* amorphous SiO₂ surface with an OH density of 4.1 nm⁻², reaction O-H* + Si(OH)(OtBu)3 → O-Si(OH)(OtBu)2* + tBuOH (Si(OH)(OtBu)3 = tris(tert-butoxy)(hydroxy)silane), simulation cell cross-section 1.45 nm²: r2SCAN+rVV10 (remark: one patch of a glass that a learned potential made; the slab has a lower form) qB(reacting H, TS) from Bader charge analysis 0.65 e, qB(reacting Si, TS) from Bader charge analysis 3.32 e
* β-Si₃N₄ (0001) surface with NH₂ and NH densities of 6.0 and 6.0 nm⁻², respectively, reaction N-H* + SiH(NMe2)3 → N-SiH(NMe2)2* + HNMe2 (first ligand exchange), periodic surface cell, 1.50 nm²: r2SCAN+rVV10 net charge of the reacting H atom from Bader analysis of the transition state 0.48 e, net charge of the reacting Si atom from Bader analysis of the transition state 3.08 e